Simulation summary

BaPt2SnBi [P21/m], (010) surface by r2SCAN meta-GGA -> surface energy 0.7 J/m²
AlMn₆Si (010) surface [C2/m, No. 12] by r2SCAN meta-GGA -> surface energy 1.9 J/m²
BaAg [Pnma], (101) surface by r2SCAN+rVV10 -> surface energy 0.6 J/m²
Ba2Si3O8 [P21/c], (101) surface by r2SCAN+rVV10 (remark: perhaps lowered by a distortion) -> surface energy 1.1 J/m²